{"formula": "hexagonal CrPdP", "sg": "P-62m, hexagonal", "xc": "GGA-PBEsol", "atomic volume [Å3/atom]": 13.6}
{"formula": "MnGe4Se5", "sg": "I4", "case": "(100) surface, 8.7 Å film", "xc": "HSE", "ionization energy [eV]": 4.49}
{"formula": "(11-20) Hf2AlC MAX phase surface", "case": "film thickness 4.9 Å", "xc": "GGA-PBEsol", "density of electronic states g(E) within roughly 0.2 eV on either side of the Fermi level [states/eV per atom]": 0.802}
{"formula": "triclinic ReWCr10", "sg": "P-1, triclinic", "xc": "WC", "density of electronic states g(E) within roughly 0.4 eV on either side of the Fermi level [states/eV per atom]": 0.891}